Crystal	Space group	Case	Functional	Result	observed
ordered MgGe₀.₅Si₀.₅O₃	R3	point defect Bi_Ge, site fraction 1/4	PBE	computed largest spacing between adjacent energy levels near the Fermi level 2.176 eV; computed energy separation between the highest filled and lowest empty states 0.162 eV	-
rock-salt TlCl	-	-	optB88-vdW	computed largest spacing between adjacent energy levels near the Fermi level 2.277 eV; computed energy separation between the highest filled and lowest empty states 2.277 eV	TlCl (CsCl structure, Pm-3m): band gap = 3.25 eV (4.2 K, indirect, X6+ to R6-)
ordered Mg₀.₅Cd₀.₅S	P3m1	neutral point defect Mg_Cd, 36-atom host supercell	HSE06@PBE	computed largest spacing between adjacent energy levels near the Fermi level 3.041 eV; computed energy separation between the highest filled and lowest empty states 3.041 eV	-
MgCd₅Te₆	P3m1	-	HSE06@PBE	computed largest spacing between adjacent energy levels near the Fermi level 1.562 eV; computed energy separation between the highest filled and lowest empty states 1.562 eV	-
KI	Immm	ε_biaxial = -2.25%, strain plane (110)	WC	computed largest spacing between adjacent energy levels near the Fermi level 3.813 eV; computed energy separation between the highest filled and lowest empty states 3.813 eV	unstrained KI (phase not stated): band gap = 6.5 eV (77 K)
GeSi₂N₄	I4₁/amd	point defect O_N, site fraction 1/16	LAK	computed largest spacing between adjacent energy levels near the Fermi level 2.927 eV; computed energy separation between the highest filled and lowest empty states 0.000 eV	-
CdZnSnO₄	Imma	neutral point defect Cd_Zn, 28-atom host supercell	HSE06@PBE	computed largest spacing between adjacent energy levels near the Fermi level 2.114 eV; computed energy separation between the highest filled and lowest empty states 2.114 eV	-
In₅AlSb₆	Pmm2	-	r2SCAN	computed largest spacing between adjacent energy levels near the Fermi level 0.306 eV; computed energy separation between the highest filled and lowest empty states 0.306 eV	-
ordered Ge₀.₅Si₂.₅N₄	Pm	neutral point defect Geᵢ, 28-atom host supercell	PBEsol	computed largest spacing between adjacent energy levels near the Fermi level 2.784 eV; computed energy separation between the highest filled and lowest empty states 0.172 eV	-
GeSiO4	Pc	neutral O vacancy (site 1 of 4), 24-atom cell	HSE06@PBE	computed largest spacing between adjacent energy levels near the Fermi level 5.576 eV; computed energy separation between the highest filled and lowest empty states 5.576 eV	-
Mg₂ZnO₃	Immm	neutral point defect v_Zn, biaxial ε∥ = +1.5% in (001) ({110} in cubic indices), 30 atoms/cell	HSE06	computed largest spacing between adjacent energy levels near the Fermi level 4.293 eV; computed energy separation between the highest filled and lowest empty states 0.317 eV; total spin moment per cell 2 μ_B; maximum local spin moment 0.294 μ_B	-
Lu₃GaO₆	R-3	neutral point defect v_Ga (site 2 of 2), 40-atom host supercell	HSE06	computed largest spacing between adjacent energy levels near the Fermi level 4.724 eV; computed energy separation between the highest filled and lowest empty states 0.000 eV; total spin moment per cell 3 μ_B; maximum local spin moment 0.374 μ_B	-